compound; case; method; density of states within about 0.2 eV of the Fermi level [states/eV per atom]
La3Mg; (111) film, roughly 9 angstroms thick; DFT-LDA; 1.349